Calculated properties

| Compound | Symmetry | Functional | F<sub>vib</sub> including zero-point energy at 50 K [meV/atom] | F<sub>vib</sub> including zero-point energy at 100 K [meV/atom] | F<sub>vib</sub> including zero-point energy at 200 K [meV/atom] | F<sub>vib</sub> including zero-point energy at 298 K [meV/atom] | F<sub>vib</sub> including zero-point energy at 600 K [meV/atom] | F<sub>vib</sub> including zero-point energy at 1000 K [meV/atom] |
|---|---|---|---|---|---|---|---|---|
| SiH<sub>2</sub> | P2<sub>1</sub>/m | r²SCAN+rVV10 | 157 | 155 | 147 | 135 | 73 | -52 |
| CaSr<sub>3</sub>O<sub>4</sub> | Pm-3m | r²SCAN | 43 | 40 | 27 | 4 | -108 | -314 |
| SiTe | Cmc2<sub>1</sub> | r²SCAN+rVV10 | 38 | 32 | 11 | -20 | -156 | -394 |
| CuSrTeO<sub>6</sub> | P312 | r²SCAN | 68 | 66 | 57 | 40 | -47 | -217 |
| CdSiN<sub>2</sub> | I-42d | r²SCAN | 86 | 85 | 77 | 63 | -11 | -162 |
| SnFeF<sub>6</sub> | P-1 | r²SCAN+U | 51 | 48 | 35 | 13 | -94 | -293 |
| MoBaF<sub>6</sub> | P-1 | r²SCAN+U | 48 | 44 | 29 | 5 | -109 | -318 |
| Ag<sub>3</sub>Pr<sub>2</sub>CsTe<sub>5</sub> | Cmcm | r²SCAN+rVV10 | 15 | 6 | -27 | -73 | -255 | -558 |